{"formula": "gaseous RuOCl2(CO)2", "xc": "PBE0-D3(BJ)//ωB97X-D3(BJ)", "remark": "spin-contaminated; a ground state's spin is unsure", "spin-splitting energy E(S = 1) − E(S = 0) [kJ/mol]": -2.6}
{"formula": "initially bare NbN(100), after adsorbing 15.5 H per nm²", "case": "0.78 nm² cell", "xc": "RPBE//r2SCAN+rVV10", "remark": "a rebuilt layer, which a real surface needn't reach", "Φ [eV]": 2.96, "work function shift with respect to the unmodified surface [eV]": -0.04}